First-principles data

Q: What does DFT-LDA give for the (010) surface of ZrTiN2 (C2/m) (14.0 Å film)?
A: The density of states within about 0.2 eV of the Fermi energy is 0.393 states/eV per atom.